{"compound": "Ta(CH3)NCl2* → Ta(CH3)Cl2* + N* on ε-TaN(10-11) (N-terminated)", "method": "rev-vdW-DF2", "remark": "this method puts whole depositions too far uphill", "energy change of the surface reaction, each species adsorbed on its own [eV]": 0.78}
{"compound": "fluorinated monoclinic ZrO2(001), with 7.5 bridging F per nm²", "system": "etch step HF(g) → F (on 1 Zr) + H (on 1 O) (HF splitting its H-F bond, starting over Zr and O), 1.07 nm² surface cell", "method": "rev-vdW-DF2//r²SCAN+rVV10", "remark": "not checked against measurements", "relative energy of the product (separated reactants = 0) [eV]": -1.33}
{"compound": "the reaction CH2CHCHO* → CH2CHCO* + H* on Ni(111)", "method": "optB88-vdW//rev-vdW-DF2", "remark": "not checked against measurements", "energy change of the surface reaction, each species adsorbed on its own [eV]": 0.08}
{"compound": "wurtzite-phase ZnO(0001) ALD starting surface with 5.6 bridging hydroxyls (OH) per nm²", "system": "reaction OH* + EtOH → OEt* + H2O (surface group's replacement), 1.08 nm² surface cell", "method": "RPBE//r²SCAN+rVV10", "remark": "not checked against measurements; the polar slab has an unscreened field; the product isn't quite the equation's", "net reaction energy including product desorption, from separated reactants to separated products [eV]": 0.17, "pre-desorption reaction energy, from separated reactants to adsorbed products [eV]": -0.41, "desorption energy of the gas-phase product [eV]": 0.57}
{"compound": "the reaction MoBr4* + SiI3* → MoBr3* + SiBrI3* on Si-terminated hexagonal MoSi2(10-11)", "method": "rev-vdW-DF2", "remark": "this method puts whole depositions too far uphill; the surface itself rearranges; an adsorbate has partly split", "energy change of the surface reaction, each species adsorbed on its own [eV]": 1.06}
{"compound": "ring opening of adsorbed cyclo[C(O)CCHCHCCCH2CH2] to CHCHCC(O)CH2CH2CC* on Ir(100)", "method": "rev-vdW-DF2", "remark": "not checked against measurements", "energy change of the surface reaction, each species adsorbed on its own [eV]": -0.69}
{"compound": "H-transfer step from adsorbed Mo(CH2CHCHCH2)3 to the Mo(110) surface, Mo(CH2CHCHCH2)3* → Mo(CH2CHCHCH2)2(CH2CHCCH2)* + H*", "method": "optB88-vdW//rev-vdW-DF2", "remark": "this method puts whole depositions too far uphill", "energy change of the surface reaction, each species adsorbed on its own [eV]": -0.16}
{"compound": "CH3CH2I* dissociation to C2H5* + I* on CH2CHCHCH2/Ru(0001) with 2.0 CH2CHCHCH2 species/nm²", "system": "surface cell area 1.02 nm²", "method": "optB88-vdW//rev-vdW-DF2", "remark": "not checked against measurements", "energy change of the surface reaction, each species adsorbed on its own [eV]": -1.59}